First-principles data

tetragonal Ta$_2$Be (space group I4/mcm), with the lattice vectors of Ta$_2$Ni; GGA-PBEsol; density of states within about 0.2 eV of the Fermi level 0.736 states/eV per atom; Drude plasma energy (mean over directions) 3.863 eV; Drude plasma energy (in the basal plane) 3.269 eV; Drude plasma energy (along c) 4.838 eV; resistivity times mean free path, ρλ (mean over directions) 11.96 10⁻¹⁶ Ω m²; resistivity times mean free path, ρλ (in the basal plane) 15.94 10⁻¹⁶ Ω m²
Ti2Pt2S4Te3Se, sheet, on the lattice of Sn2Pt2S4Te3Se; WC (remark: doubtful); density of states within about 0.2 eV of the Fermi level 0.266 states/eV per atom